DFT results

## AlN3Sc2(001) slab [I4/mmm], 6.5 Å film
r²SCAN+rVV10 results
remark: doubtful: it includes the strain energy of another functional's geometry
surface energy: 1.32 J/m2

## CoNiSi2(110) slab [Pmm2], 6.5 Å film
SevenNet-0 (machine-learned potential) results
surface energy: 1.01 J/m2

## In3AlGaP5 [Cm], (010) surface, 4.0 Å film
r²SCAN+rVV10 results
surface energy: 0.75 J/m2

## AuIrNi2(110) slab [Pmmm], 8.7 Å film
DFT (PBE) results
surface energy: 1.54 J/m2

## AlAs2In2Sb(11-20) slab [P3m1], 4.3 Å film
DFT (PBE) results
remark: doubtful: it includes the strain energy of another functional's geometry
surface energy: 0.31 J/m2

## AgCl2Na(110) slab [P4/mmm], 11.0 Å film
r2SCAN meta-GGA results
remark: doubtful: it includes the strain energy of another functional's geometry
surface energy: 0.20 J/m2

## CuGaSSe(010) slab [Cc], 11.5 Å film
DFT (PBE) results
remark: doubtful: it includes the strain energy of another functional's geometry
surface energy: 0.33 J/m2

## ordered In0.75Ga0.25N(010) slab [Cm], 5.2 Å film
DFT (PBE) results
surface energy: 1.30 J/m2

## CNbOV(11-20) slab [R3m], 9.1 Å film
DFT (PBEsol) results
surface energy: 2.60 J/m2

## tantalum(IV) oxide (TaO2) [I41/amd], (110)-oriented surface, 5.7 Å film
r2SCAN meta-GGA results
surface energy: 2.15 J/m2

## BaCdFP(100) slab [P4/nmm], 4.3 Å film
DFT (PBEsol) results
surface energy: 0.67 J/m2

## CoO4Sb(110) slab [Imma], 8.4 Å film
PET-MAD-S 1.6 (machine-learned potential) results
surface energy: 1.23 J/m2